Relaxed structures from a DFT study of the gas-phase ligand exchange Ru(acac)2(CO)2 + SiH(CH3)3 → RuH(acac)(CO)2 + Si(CH3)3(OC(CH3)(CHC(CH3)(O))); acac: acetylacetonate

They can include metastable forms and fragments. Learned potentials proposed many of the starting structures.

The products' complex (15 C, 24 H, 6 O, 1 Ru and 1 Si atoms, singlet), relaxed in ωB97X-D3(BJ):
47
pbc="F F F"
Ru 0.055 -1.086 -1.946
C 0.876 0.309 3.519
H 1.156 1.246 4.03
H 1.802 -0.253 3.324
H 0.208 -0.275 4.166
C 0.179 0.633 2.215
O -0.994 0.356 2.034
C 1.012 1.33 1.206
H 1.93 1.803 1.562
C 0.791 1.359 -0.121
C 1.716 2.014 -1.101
H 2.222 1.238 -1.696
H 2.477 2.616 -0.586
H 1.146 2.658 -1.788
O -0.291 0.738 -0.698
C 3.582 -1.55 0.718
H 3.742 -2.072 1.671
H 4.27 -1.951 -0.042
H 3.822 -0.482 0.844
C 2.159 -1.666 0.215
O 1.953 -1.154 -0.924
C 1.199 -2.282 1.04
H 1.544 -2.675 1.997
C -0.174 -2.427 0.753
C -1.077 -3.024 1.805
H -1.651 -2.198 2.255
H -1.79 -3.713 1.331
H -0.518 -3.544 2.595
O -0.764 -2.071 -0.31
C 0.598 -0.109 -3.424
O 0.894 0.506 -4.346
C 0.177 -2.635 -2.919
O 0.227 -3.606 -3.524
C -1.84 2.976 0.287
H -2.808 3.49 0.17
H -1.052 3.685 -0.01
H -1.711 2.724 1.348
Si -1.856 1.46 -0.795
H -1.408 -0.981 -2.535
C -3.148 0.229 -0.312
H -3.091 0.009 0.761
H -4.142 0.647 -0.545
H -3.024 -0.71 -0.867
C -2.059 2.013 -2.564
H -1.217 2.643 -2.893
H -2.979 2.616 -2.651
H -2.143 1.163 -3.254
